compound	system	functional	remark	thermodynamic threshold energy at 0 K [eV]
Cl⁻ + HfBr₂⁺ ion-pair channel of gas-phase HfClBr₂ under electron impact	-	PBE0-D3(BJ)//ωB97X-D3(BJ)	not checked against measurements	9.00
Cl⁻ + Mg(NH₂)⁺ ion-pair channel of gas-phase MgCl(NH₂) under electron impact	-	r2SCAN-D4//ωB97X-D3(BJ)	not checked against measurements	8.40
gas-phase dissociative ionization e⁻ + SnMe3(NMe2) → SnMe2(NMe2)⁺ + CH3 + 2 e⁻	-	ωB97M-V//ωB97X-D3(BJ)	not checked against measurements	8.85
gas-phase electron-impact dissociative ionization BFBr₂ + e⁻ → F⁺ + BBr₂ + 2e⁻	-	B2GP-PLYP-D3(BJ)//ωB97X-D3(BJ)	not checked against measurements	24.32
dissociative attachment (e + GeH → Ge⁻ + H, gas phase)	-	ωB97M-V//ωB97X-D3(BJ)	not checked against measurements	1.65
gas-phase electron-impact dissociative ionization TaFCl₃ + e⁻ → Cl⁺ + TaFCl₂ + 2e⁻	-	CCSD(T)//ωB97X-D3(BJ)	not checked against measurements; a ground state's spin is unsure	17.08
dissociative electron attachment to gas-phase SbH₂I yielding H⁻ and SbHI	-	CCSD(T)//ωB97X-D3(BJ)	not checked against measurements	1.94
the gas-phase dissociative ionization e⁻ + Me2NNH2 → CH3N(CH2)NH2 + H⁺ + 2 e⁻	parent molecule: 1,1-dimethylhydrazine	r2SCAN-D4//ωB97X-D3(BJ)	-	17.34
the gas-phase ion-pair formation e⁻ + NiCp(allyl) → Ni(allyl)⁺ + Cp⁻ + e⁻	-	B2GP-PLYP-D3(BJ)//ωB97X-D3(BJ)	not checked against measurements	8.78
gas-phase ion-pair formation e⁻ + TiEtCl3 → TiEtCl2⁺ + Cl⁻ + e⁻	-	PBE0-D3(BJ)//ωB97X-D3(BJ)	not checked against measurements	8.25
gas-phase dissociative ionization e⁻ + CrCp → Cr + Cp⁺ + 2 e⁻	-	r2SCAN-D4//ωB97X-D3(BJ)	not checked against measurements	10.42
gas-phase electron-impact dissociative ionization e + Ni(PF₃)₄ → Ni(PF₃)₃⁺ + PF₃ + 2e	-	B2GP-PLYP-D3(BJ)//ωB97X-D3(BJ)	not checked against measurements; the double hybrid and the other functionals disagree	11.37
F⁻ + TiF(OH)⁺ ion-pair channel of gas-phase TiF₂(OH) under electron impact	-	r2SCAN-D4//ωB97X-D3(BJ)	not checked against measurements	10.48
gas-phase dissociative electron attachment e⁻ + SnMe3(OSiH3) → SnMe2(OSiH3) + CH3⁻	-	ωB97M-V//ωB97X-D3(BJ)	not checked against measurements	2.91
gas-phase dissociative electron attachment e⁻ + GeH2Et2 → GeHEt2 + H⁻	-	CCSD(T)//ωB97X-D3(BJ)	not checked against measurements	2.92
gas-phase dissociative ionization e⁻ + SiCl3(StBu) → SiCl3 + StBu⁺ (rearranged) + 2 e⁻	-	r2SCAN-D4//ωB97X-D3(BJ)	not checked against measurements	9.76